DFT results

monoclinic HfO2, point defect C_i, charge state q = 0 by r2SCAN (remark: its structure depends on the supercell's size) -> minimum carbon–hafnium separation r_min 2.18 Å, spring constant for stretching between carbon and the closest hafnium atom 13.6 eV/Å², d(C–Hf) for the 2nd closest Hf atom 2.30 Å, radial C–Hf force constant kr (2nd closest neighbouring Hf atom) 7.8 eV/Å², C–O distance (4th nearest O atom) 2.55 Å, C–O stretching force constant for the 4th nearest O atom 2.1 eV/Å²